hexagonal Ba2Sr3Al6 (P-6m2, no. 187) by r2SCAN -> plasma frequency 2.23 eV, √⟨v_F²⟩ 2.92 ×10⁵ m/s, λ × ρ_0 33.2 ×10⁻¹⁶ Ω m², lowest plasma frequency ω_p 2.21 eV, largest principal plasma frequency 2.24 eV, best-axis ρλ 32.1 ×10⁻¹⁶ Ω m²
trigonal Ca2InGa6 (P-3m1, no. 164) by r2SCAN -> modulus of elasticity in shear 22.6 GPa, E-modulus 59.8 GPa, negative ratio of transverse to axial strain 0.32, calculated density 5.47 g cm⁻³, B 56.4 GPa, A_U 1.4
Ta6RhIr (Pm-3) by r2SCAN -> unscreened Drude plasma frequency ħω_p 3.76 eV, energy of the lowest plasmon mode 23.16 eV, solar absorptance α_s (opaque) 36 %, luminous transmittance of a 10 nm thick film 10 %, average imaginary part of the interband relative permittivity (800–2500 nm) 55
Ba2Bi2O2S3 (C2/m) by r²SCAN+rVV10 -> stiffness coefficient c44 21.8 GPa, stiffness coefficient c55 28.5 GPa, stiffness coefficient c66 31.7 GPa, stiffness coefficient c15 9.0 GPa, stiffness coefficient c25 8.9 GPa, stiffness coefficient c35 9.5 GPa
monoclinic AuGeTeO6 (C2/c, no. 15) by r2SCAN -> separation of the two highest valence bands in the VBM spin channel 0.08 eV
monoclinic KCuTiTeSeS (P21/m, no. 11) by r2SCAN -> Cu quadrupolar coupling magnitude 9.52 MHz, highest Cu NQR frequency 4.92 MHz, V_zz(Ti) -2.24 ×10²¹ V/m², Ti quadrupolar asymmetry parameter η_Q 0.58, Ti quadrupolar coupling magnitude 13.4 MHz, highest Ti NQR frequency 2.76 MHz
tetragonal TlFeBr4 (I41/amd, no. 141) by HSE06 -> magnitude of the largest Fe magnetic moment within atomic spheres 3.92 μ_B, magnitude of the largest Br magnetic moment within atomic spheres 0.13 μ_B
orthorhombic SrLaAgSe2S (Cmcm, no. 63) by r²SCAN+rVV10 -> average volume per atom 26 Å³/atom